First-principles data

* C interstitial near the SiO2/4H-SiC(1-100) interface, 6.2 Å into the 4H-SiC from interface 2, bonded to 1 C + 2 Si at charge +2, bonded to 4 Si at charge -2: hybrid DFT (HSE06) (remark: one site in one model; its depth differs with its charge; this method missed its lab check; includes rebonding) E_opt(0 → -1) above EV of 4H-SiC 3.11 eV, energy gained by relaxing the defect in charge state -1 from the geometry of charge state 0 0.82 eV, E_opt(-1 → 0) above EV of 4H-SiC 1.72 eV, energy gained by relaxing the defect in charge state 0 from the geometry of charge state -1 0.57 eV, offset ΔQ of the potential energy minima in the configuration coordinate diagram, 0/-1 10.3 amu^½ Å